Calculated properties

CsAlSe₂ [Immm, orthorhombic], external pressure of 8 GPa; r2SCAN meta-GGA; volume: 26.3 Å³/atom